First-principles data

* monoclinic Ir₃O₈Rb₂ in C2/m: r2SCAN meta-GGA D_calc 6.95 g cm⁻³, decomposition energy (negative if stable) 5 meV/atom, crystal binding energy relative to isolated atoms 4.62 eV atom⁻¹
* orthorhombic InNiSn₂ in Cmce: r2SCAN meta-GGA D_calc 8.14 g cm⁻³, decomposition energy (negative if stable) 84 meV/atom, crystal binding energy relative to isolated atoms 3.43 eV atom⁻¹, density of states at the Fermi level 0.38 per eV per atom
* Cu2Ta3HS6 in P63/mcm: r2SCAN+rVV10 D_calc 7.82 g cm⁻³, decomposition energy (negative if stable) 97 meV/atom, crystal binding energy relative to isolated atoms 5.39 eV atom⁻¹
* triclinic As₂MoS in P1̄: r2SCAN meta-GGA D_calc 5.60 g cm⁻³, crystal binding energy relative to isolated atoms 4.02 eV atom⁻¹, density of states at the Fermi level 0.148 per eV per atom
* orthorhombic K₂PdTl₂ in Cmce: optB86b-vdW D_calc 5.99 g cm⁻³, decomposition energy (negative if stable) 44 meV/atom, density of states at the Fermi level 0.40 per eV per atom
* Zr4Pb2C3 in P-3m1: r2SCAN+rVV10 D_calc 8.75 g cm⁻³, crystal binding energy relative to isolated atoms 6.68 eV atom⁻¹, density of states at the Fermi level 0.274 per eV per atom
* orthorhombic PtSnTe in Pca2₁: r2SCAN+rVV10 D_calc 10.57 g cm⁻³, decomposition energy (negative if stable) -98 meV/atom, crystal binding energy relative to isolated atoms 4.56 eV atom⁻¹
* tetragonal Ba₄Cs₂NiSi₂₉Zn₄ in I4̄: r2SCAN meta-GGA D_calc 3.79 g cm⁻³, decomposition energy (negative if stable) 37 meV/atom, crystal binding energy relative to isolated atoms 4.07 eV atom⁻¹, density of states at the Fermi level 0.20 per eV per atom
* hexagonal BiPbPt₂ in P6̄m2: r2SCAN+rVV10 D_calc 14.97 g cm⁻³, decomposition energy (negative if stable) 1 meV/atom, crystal binding energy relative to isolated atoms 4.75 eV atom⁻¹, density of states at the Fermi level 0.43 per eV per atom
* monoclinic TmV₃₁C₃₁H in Cm: r2SCAN meta-GGA D_calc 6.08 g cm⁻³, density of states at the Fermi level 0.51 per eV per atom
* tetragonal MoS₂Ta₄ in I4/mmm: r2SCAN+rVV10 D_calc 12.65 g cm⁻³, decomposition energy (negative if stable) 69 meV/atom, crystal binding energy relative to isolated atoms 7.13 eV atom⁻¹, density of states at the Fermi level 0.58 per eV per atom
* NiPtBi2 in P-3m1: r2SCAN+rVV10 D_calc 13.38 g cm⁻³, decomposition energy (negative if stable) 66 meV/atom, crystal binding energy relative to isolated atoms 4.17 eV atom⁻¹, density of states at the Fermi level 0.53 per eV per atom
* monoclinic Ca₂LaO₆Ru in Pc: r2SCAN meta-GGA D_calc 5.22 g cm⁻³, decomposition energy (negative if stable) -18 meV/atom, crystal binding energy relative to isolated atoms 5.86 eV atom⁻¹
* CsNaHf2Ta32Bi4 in P4/mmm: r2SCAN+rVV10 D_calc 14.95 g cm⁻³, decomposition energy (negative if stable) 56 meV/atom, crystal binding energy relative to isolated atoms 7.33 eV atom⁻¹, density of states at the Fermi level 1.05 per eV per atom
* monoclinic CaLiMg₂N₄ScSr in P2₁/m: r2SCAN meta-GGA D_calc 3.47 g cm⁻³, decomposition energy (negative if stable) 203 meV/atom, crystal binding energy relative to isolated atoms 4.11 eV atom⁻¹
* monoclinic In₈MoOSb₁₅Sn₃Zn₄ in Pm: r2SCAN+rVV10 D_calc 5.80 g cm⁻³, decomposition energy (negative if stable) 135 meV/atom, crystal binding energy relative to isolated atoms 2.89 eV atom⁻¹, density of states at the Fermi level 0.08 per eV per atom
* Al2Ge2O7 in P-1: r2SCAN meta-GGA D_calc 5.18 g cm⁻³, decomposition energy (negative if stable) 33 meV/atom, crystal binding energy relative to isolated atoms 5.64 eV atom⁻¹
* orthorhombic ordered Sc₀.₂₅Ga₀.₇₅N in Pmn2₁: r2SCAN meta-GGA D_calc 5.33 g cm⁻³, decomposition energy (negative if stable) 112 meV/atom, crystal binding energy relative to isolated atoms 4.89 eV atom⁻¹
* hexagonal CoMoN₂ in P6₃/mmc: r2SCAN meta-GGA D_calc 7.96 g cm⁻³, decomposition energy (negative if stable) 102 meV/atom, crystal binding energy relative to isolated atoms 5.24 eV atom⁻¹, density of states at the Fermi level 0.01 per eV per atom
* monoclinic Si₁₂V₅ in C2: r2SCAN meta-GGA D_calc 4.27 g cm⁻³, crystal binding energy relative to isolated atoms 4.83 eV atom⁻¹, density of states at the Fermi level 0.396 per eV per atom
* Heusler Fe₂MnSi: OFR2 D_calc 7.62 g cm⁻³, density of states at the Fermi level 0.69 per eV per atom
* CdZnAlAsSe2 in P2: r2SCAN meta-GGA D_calc 4.91 g cm⁻³, decomposition energy (negative if stable) 45 meV/atom, crystal binding energy relative to isolated atoms 3.05 eV atom⁻¹
* cubic Co₃FeGa₂Ti₂ in Pn3̄m: r2SCAN meta-GGA D_calc 7.91 g cm⁻³, decomposition energy (negative if stable) 18 meV/atom, crystal binding energy relative to isolated atoms 4.67 eV atom⁻¹, density of states at the Fermi level 0.30 per eV per atom
* Ti4AuB7 in P-3m1: r2SCAN meta-GGA D_calc 6.66 g cm⁻³, crystal binding energy relative to isolated atoms 6.47 eV atom⁻¹, density of states at the Fermi level 0.23 per eV per atom
* SnGeF6 in P1: r2SCAN+rVV10 D_calc 4.96 g cm⁻³, crystal binding energy relative to isolated atoms 4.23 eV atom⁻¹
* triclinic CuMo₂O₆ in P1̄: r2SCAN meta-GGA D_calc 4.59 g cm⁻³, decomposition energy (negative if stable) 62 meV/atom, crystal binding energy relative to isolated atoms 5.36 eV atom⁻¹, density of states at the Fermi level 0.17 per eV per atom
* rhombohedral K₂Te₄Zr₃ in R3m: rev-vdW-DF2 D_calc 5.31 g cm⁻³, decomposition energy (negative if stable) 151 meV/atom, density of states at the Fermi level 0.57 per eV per atom
* monoclinic CeNb₃O₁₂Y₂ in C2/c: r2SCAN meta-GGA D_calc 5.71 g cm⁻³, decomposition energy (negative if stable) 5 meV/atom, crystal binding energy relative to isolated atoms 7.08 eV atom⁻¹
* monoclinic OsSbSe in P2₁/c: r2SCAN+rVV10 D_calc 10.82 g cm⁻³, decomposition energy (negative if stable) -70 meV/atom, crystal binding energy relative to isolated atoms 4.89 eV atom⁻¹; vs experimental value: density 10.89 g/cm³ (arsenopyrite type, 298 K, X-ray density)
* Ni3Si2 in Pmma: r2SCAN meta-GGA D_calc 6.69 g cm⁻³, crystal binding energy relative to isolated atoms 5.11 eV atom⁻¹, density of states at the Fermi level 0.487 per eV per atom; vs experimental value: Ni3Si2 (Cmc21): density 6.72 g/cm³ (X-ray)
* monoclinic Ca₈Ge₁₁O₃₂Os in C2/m: r2SCAN meta-GGA D_calc 4.94 g cm⁻³, decomposition energy (negative if stable) 28 meV/atom, crystal binding energy relative to isolated atoms 5.35 eV atom⁻¹
* Ba4RhPt3Si3Sb in R3: r2SCAN meta-GGA D_calc 7.69 g cm⁻³, decomposition energy (negative if stable) 52 meV/atom, crystal binding energy relative to isolated atoms 4.96 eV atom⁻¹, density of states at the Fermi level 0.22 per eV per atom